Calculated properties

The initial uptake of bis(ethylcyclopentadienyl)ruthenium after the inhibitor acetic acid (100 Pa; a full layer wherever it stays) on natively oxidized Cu (modeled by Cu2O(100), 5.6 μ-OH/nm²) vs SiOCH (modeled by methylated a-SiO2, 2.8 Si-CH3/nm², 1.4 OH/nm²) (p_precursor = 10 Pa) was studied in transition-state theory on optB88-vdW//r²SCAN+rVV10 (no better than guessing on published processes) (remark: r2SCAN+rVV10 missed its lab check on sticking probabilities; first steps on ideal surfaces, not a film's selectivity; one patch of a glass that a learned potential made; the limits are for a further step that takes 1 s or no time; the slab may have a lower form; this approach missed its lab check on selectivity; uptake on oxidised Cu is rough), where its lower limit of log10 of the uptake rate on oxidised Cu over that on SiOCH at 150 °C equals -12.0, its lower limit of log10 of the uptake rate on oxidised Cu over that on SiOCH at 250 °C equals -13.2, its lower limit of log10 of the uptake rate on oxidised Cu over that on SiOCH at 350 °C equals -13.9, its upper limit of lg(R_Cu,ox/R_SiOCH) at T = 150 °C equals -6.7, its upper limit of lg(R_Cu,ox/R_SiOCH) at T = 250 °C equals -6.3 and its upper limit of lg(R_Cu,ox/R_SiOCH) at T = 350 °C equals -6.0.